[r²SCAN on r²SCAN+rVV10 geometries] organosilicate glass (SiCOH) with CH2 as a quarter of its bridges (modelled as Si32C16O48H32), one Kr atom, at one cell's lowest site, centred 2.96 Å from the nearest atom of the undisturbed glass, closest contact Kr to H 3.00 Å (remark: not checked against measurements; the glass is a bond-switching model): gas insertion energy E_ins (w.r.t. the free gas, negative for binding) = -0.07 eV
[transition-state theory on PBE0-D3(BJ)] the gas-phase reaction Ti(C5Me5)(OMe)3 → Ti(C5Me5)H(OMe)2 + HCHO (remark: not checked against measurements; the saddle lies below the separated products): log10[k∞(200 °C)/s⁻¹] = -12.1, log10[k∞(300 °C)/s⁻¹] = -7.7, log10[k∞(400 °C)/s⁻¹] = -4.6
[LAK on r²SCAN geometries] underdense amorphous InGaZnO4 of density 4.75 g/cm³, Zn atom (bonded to 4 O at 1.94 to 2.12 Å), defect-free, melt-quenched sample 5 (remark: such values missed their lab check; a learned potential made the glass): nuclear quadrupole coupling constant C_Q of ⁶⁷Zn = 24.4 MHz
[HSE06 on r²SCAN geometries] In-Ga-Zn oxide (amorphous, 1:4:1 metal atomic ratio), O atom (bonded to 3 Ga; 3.98 Å from the defect) at an O vacancy (charge 0; the missing O was bonded to 1 In and 1 Ga; nearest metals Ga at 1.6 Å, In at 1.7 Å, Ga at 2.8 Å, Zn at 3.0 Å and Ga at 3.7 Å) (remark: such values missed their lab check; a learned potential made the glass): ¹⁷O quadrupole coupling constant (C_Q) = 5.49 MHz
[PBEsol ΔSCF on r²SCAN+rVV10 geometries] (101) surface of α-cristobalite SiO2 with a single-silanol density of 4.9 nm⁻², Ti atom (in Cl3H2HfO3Ti; bonded to 2 O and 3 Cl) of the adsorbed product of the step Hf-O-H* + TiCl4 → Hf-O-TiCl3* + HCl (earlier: HfCl4 binds at O-H and loses Cl as HCl, then H2O replaces the grafted group's Cl with OH, releasing HCl (three times)), θ = 0.61 nm⁻² (remark: its lab check passed, but had no case like this; its calibration, in a metal, may not carry over; the product may have lower forms; less sure for a transition metal in a compound): Ti 2p3/2 core-level binding energy (CLBE, from the surface's pre-adsorption vacuum level, aligned to one measured peak) = 463.50 eV
[ωB97M-V//ωB97X-D3(BJ)] the gas-phase dissociation BF3(NCMe)⁺ (in loosely held pieces) → BF3⁺ + MeCN, NCMe: acetonitrile (remark: not checked against measurements; unsure, as CCSD(T) disagrees): D(0 K) = 3.61 eV
[r2SCAN meta-GGA] InN (indium mononitride) [P63mc, #186], In-site Ca at an IDB* on the (10-10) plane, charge state -1 (remark: not checked against measurements): segregation energy at the site closest to the fault plane (negative = bound) = -0.096 eV
[HSE06 + Boltzmann transport with a constant relaxation time] Nb5Si3B [P63/mcm], r2SCAN structure (remark: the same calculation in r2SCAN missed its lab check on Hall coefficients for a constant mean free path; the mean Hall coefficient's sign depends on the scattering that is assumed): ordinary low-field Hall coefficient RH for B ∥ a at 295 K (negative for electrons) = -5.11 ×10⁻¹⁰ m³/C, ordinary Hall coefficient R0 in the low-field limit (T = 295 K, H ∥ c, negative for electrons) = 1.51 ×10⁻¹⁰ m³/C, ordinary Hall coefficient R0 in the weak-field limit at 295 K, averaged over directions (negative for electron-like carriers) = -2.90 ×10⁻¹⁰ m³/C